{"compound": "substitutional Ti on Ni sites at the Σ3 (111)[1-10] STGB in CsCl-structured NiAl", "system": "1.76 solutes per nm² of boundary", "method": "r²SCAN", "shortest Ti-Al distance [Å]": 2.60, "shortest Ti-Ni distance [Å]": 2.64, "Bader charge of the Ti solute [e]": 1.10, "expansion normal to the boundary, relative to the clean one [Å]": 0.07}